DFT results

With r²SCAN, we obtain for ZrTi5N6 (space group P-3m1) a density of electronic states g(E) within roughly 0.4 eV on either side of the Fermi level of 0.389 states/eV per atom.
Calculations on rock-salt ScSe (space group Fm-3m) (+2% biaxial strain in the (001) plane) with WC yield a density of electronic states g(E) within roughly 0.2 eV on either side of the Fermi level of 0.669 states/eV per atom and a mean magnitude of the group velocity on the Fermi surface of 6.054 10⁵ m/s.
Calculations on PdSnTe4 (space group C2/m, no. 12) with HSE06+D3(BJ) yield a min. optical phonon freq. at Γ (imag. as negative) of 51.03 cm^-1.
Calculations on NaGeSb (space group P63mc) (+1% biaxial strain in the (0001) plane) with HSEsol+SOC yield a theoretical band gap of 0.3 eV.
Calculations on Ga3AlSb2As2 (space group Fmm2, no. 42) with GGA-PBEsol yield a θ_D from elastic constants of 293.6 K.
Calculations on Zr4VCr3Ge4 (space group C2/m, no. 12) with GGA-PBEsol (remark: doubtful) yield an isotropic aggregate V_P of 5.859 km s⁻¹, a transverse elastic wave velocity in the polycrystal of 3.338 km s⁻¹ and a θ_D from elastic constants of 437.8 K.
With GGA-PBEsol, we obtain for C7Si9 (space group R3m, no. 160) a formation energy of 0.5 eV/atom.
With PET-MAD-S 1.6 (machine-learned potential), we obtain for Ta2W2Ti (space group C2/m, no. 12) a volume per atom of 17 Å³/atom.